Formula & System & Theory & Remark & Result \\
\hline
a-SiO$_{2}$ functionalized with OH at 4.1 groups/nm² & Hf atom (bonded to 4 O, and to O of the surface) of intact adsorbed Hf(OMe)4, coverage 0.69 per nm² & PBEsol ΔSCF on r2SCAN+rVV10 geometries & not checked against measurements; one small patch, and a learned potential made the glass; the surface is metastable, as it has a lower form; less sure for a transition metal in a compound & core-level Hf 4f7/2 binding-energy shift (relative to Hf bonded to 4 O in gaseous Hf(OMe)4) 0.41 eV \\
bare monoclinic HfO2(-111) & surface Hf atom (bonded to 6 O, and to O of the adsorbate; 1.3 Å below the adsorbate-free surface's top heavy atom; one of 2 alike) beside intact adsorbed HCOOH, coverage 0.76 per nm² & r2SCAN ΔSCF on r2SCAN+rVV10 geometries & its lab check passed, but had no case like this; at best metastable, as a reacted form is lower; less sure for a transition metal in a compound & hafnium 4f7/2 core-electron binding energy shift (ΔCEBE) from the same level in the substrate 0.05 eV; initial-state Hf 4f7/2 chemical shift referenced to the substrate signal -0.06 eV; Hf 4f7/2 final-state shift vs. the substrate line 0.11 eV \\